Simulation summary

Formula  Symmetry  Case  Theory  Remark  Nuclear quadrupole coupling constant (NQCC) of gallium-69 [MHz]  Spin-up minus spin-down electron count in the atom's Voronoi cell [electrons]
wurtzite GaN  -  defect pair of a Mn substitutional on Ga and the N self-interstitial (Mn$_{Ga}$–N$_{i}$), charge +1, spin 2, about Cs symmetry, nucleus: Ga with 4 N at 1.90 to 2.01 Å, 3.44 Å from the atom with the most spin, mean of 2 alike  DD-PBE0 on HSE06 geometries  a state with opposed spins is lower; not HSE06's ground state  51.3  0.030
beta-Ga$_{2}$O$_{3}$  C2/m  defect pair of a N substitutional on O and a S substitutional on O (NO–SO), charge 0, spin 1/2, on the O site with 3 Ga at a mean 1.91 Å and the O site with 3 Ga at a mean 1.87 Å, about C1 symmetry, nucleus: Ga with 2 O at 1.82 to 1.84 Å, 1 N at 1.86 Å and 1 S at 2.19 Å, 1.86 Å from the atom with the most spin  DD-PBE0 on HSE06 geometries  this charge is never the stable one  -21.6  -0.003